RPBE//rev-vdW-DF2 gives the surface reaction H₂O₂* → OOH* + H* over Ir(111) at a Me-amd coverage of 2.5 per nm² (1.61 nm² cell, Me-amd: N,N'-dimethylacetamidinate) an Ea from the adsorbed reactant of 0.70 eV. rev-vdW-DF2 gives the reaction SiH(CH3)3* → SiH(CH3)2* + CH3* on Ru(0001) precovered with 3.1 Me-amd per nm² (1.59 nm² cell, Me-amd: N,N'-dimethylacetamidinate) (remark: this method missed its lab check on clean surfaces' barriers; the barrier may be too high, as the path starts above the reactants' lowest state; the barrier may be too low, as DFT didn't follow the whole path) an Ea from the adsorbed reactant of 2.42 eV and a saddle-point energy with respect to the gaseous reactant of 2.03 eV. rev-vdW-DF2 predicts that the elementary step Si₂H₆* → SiH₃SiH₂* + H* on the Si termination of Mo₃Si(110) at 17.7 nm⁻² F precoverage (1.35 nm² surface supercell) (remark: this method missed its lab check on clean surfaces' barriers; the surface itself rearranges; it may split as it lands; the layer rearranges into a higher form than its reference, and a lower one may exist) has an Ea from the adsorbed reactant of 2.60 eV. rev-vdW-DF2 gives the reaction CH3NC(CH3)NCH* → CH3NC(CH3)NC* + H* on Co(0001) (remark: this method missed its lab check) an Ea from the adsorbed reactant of 1.00 eV. optB88-vdW//rev-vdW-DF2 predicts that CHCCHCH₂CHC* → CCHCH₂CHC* + CH* on Pt(111) (remark: the same calculation in rev-vdW-DF2 missed its lab check; the saddle has no imaginary mode on a rigid slab) has an Ea from the adsorbed reactant of 1.03 eV. rev-vdW-DF2 gives the surface step Rh(CO)₂(ads) → Rh(CO)(ads) + CO(ads) on Al/Rh-terminated RhAl(110) with a preadsorbed Al(CH₃) coverage of 5.9 nm⁻² (1.01 nm² surface supercell) (remark: this method missed its lab check on clean surfaces' barriers; the saddle has no imaginary mode on a rigid slab) an Ea from the adsorbed reactant of 0.50 eV and a coverage-induced shift of the transition-state energy from its clean-surface value, both relative to the gas phase of -0.21 eV. optB88-vdW//rev-vdW-DF2 gives WOCl₄(a) → WOCl₃(a) + Cl(a) on Si-terminated t-WSi₂(112) predosed to a coverage of 12.1 O atoms/nm² (1.24 nm² surface supercell) (remark: the same calculation in rev-vdW-DF2 missed its lab check on clean surfaces' barriers; the surface itself rearranges; it may split as it lands; the barrier may be far too high, as the path may not begin at the reactant's lowest pose; the layer rearranges into a higher form than its reference, and a lower one may exist; may include a further rebuilding of the surface; a lower path, on which other bonds change too, may exist) an Ea from the adsorbed reactant of 1.72 eV. r²SCAN+rVV10//rev-vdW-DF2 predicts that Rh(acac)(CO)₂(a) → Rh(CH₃C(O)CHC(CH₂)O)(CO)₂(a) + H(a) over Rh(211) with 11.2 nm⁻² of preadsorbed B (1.78 nm² cell, acac: acetylacetonate) (remark: the same calculation in rev-vdW-DF2 missed its lab check on clean surfaces' barriers; the surface itself rearranges; the slab's lower magnetic state isn't used) has an Ea from the adsorbed reactant of 0.44 eV.